Computed values

PBEsol predicts that CaAg₂In (P6₃/mmc, no. 194) (remark: without LO-TO splitting) has a highest-frequency Γ mode without LO–TO splitting of 200 cm-1. r2SCAN predicts that In₈AlGaP₄Sb₆ (C2, no. 5) has a mean Al–neighbor distance (4 nearest neighbors) of 2.577 angstrom and a mean Ga–neighbor distance (4 nearest neighbors) of 2.582 angstrom. mBEEF gives the (100) surface of NbW2Mo3 (Cmmm) (9.0 Å film) (remark: doubtful: it includes the strain energy of another functional's geometry) a surface energy of 2.99 J/m2. HSE06 gives a neutral Pd-on-Rh antisite defect in RhPd₂In₄ (I4/mmm, no. 139) (calculated in a cell of 28 atoms) a density of states within about 0.4 eV of the Fermi energy of 0.352 states/eV per atom. PBEsol predicts that Sc₄Au₂CuGa(112̄0) surface (R3̄m, no. 166) (film thickness 9.4 Å) has a surface energy of 1.27 J/m2. OFR2 predicts that Sb on the P site (4-fold site) in molybdenum diphosphide (Cmc2₁, no. 36) (on 1 of 24 sublattice sites) (remark: doubtful: it includes the strain energy of another functional's geometry) has a substitution energy of 1.54 eV. PBEsol gives Ca on the La site (4-fold site) in La₃NbO₇ (Cmcm, no. 63) (x_Ca = 8.33%) (remark: doubtful: the moment doesn't fit the electron count, so bands are partly filled on this k-mesh) a total spin magnetic moment of the cell of 0.743 Bohr magnetons and a highest spin magnetic moment among all atomic sites of 0.076 Bohr magnetons. r2SCAN+D3(BJ)-ATM gives Mg₂Cd₂S₃Se (Cm, no. 8) (remark: doubtful) a hole effective mass m_h* harmonically averaged over directions of 0.618 m₀. HSEsol predicts that a neutral S-on-W antisite defect in a sheet of WMoS₄ (calculated in a cell of 24 atoms) has a CBM depth below vacuum of 5.22 eV. r2SCAN predicts that Cs₂NaTiF₆(110) surface (Fm3̄m, no. 225) (film thickness 6.2 Å) has an average nearest-neighbor distance ⟨d_NN⟩ of 2.183 angstrom, a film thickness t from the outermost nuclear positions of 5.576 angstrom and a min. internuclear distance of 1.905 angstrom. HSE06 gives a (110) film of Mg2ZrTi (about 8 Å thick, with Ag for the outermost Mg) (remark: doubtful: the cells may be in different spin or electronic states, so their differences needn't come from the stated change) a density of states within about 0.2 eV of the Fermi energy of 0.589 states/eV per atom. DSH predicts that Bi on the Se site (site 3 of 3) in copper zinc silicon selenide (Pmn2₁, no. 31) (on 1 of 16 sublattice sites) has a calculated energy gap between occupied and unoccupied states of 1.018 eV, a total spin magnetic moment of the cell of 1 Bohr magnetons and a highest spin magnetic moment among all atomic sites of 0.231 Bohr magnetons.